First-principles data

Formula  Space group  System  Method  Calculated minimum direct gap minus fundamental gap [eV]  Electron density-of-states effective mass on the n side [mₑ]
orthorhombic AlCdSbSe  Pmn2$_1$  donors: 5, acceptors: 5, bias: 0.3  HSE06 with spin-orbit coupling  0.00  0.15
orthorhombic As$_4$Ga$_2$GeIn$_2$Si  Imm2  donors: 10, acceptors: 10, bias: 0.3  HSE06 with spin-orbit coupling  0.00  0.15
trigonal AsInMgSe  P3m1  donors: 5, acceptors: 5, bias: 0.3  HSE06 with spin-orbit coupling  0.00  0.13
monoclinic As$_3$CdGa$_3$S$_2$Zn  Cm  donors: 5, acceptors: 5, bias: 0.3  HSE06 with spin-orbit coupling  0.00  0.13
CsMgZnBiSe  C2221  donors: 10, acceptors: 10, bias: 0.3  HSE06 with spin-orbit coupling  0.01  0.22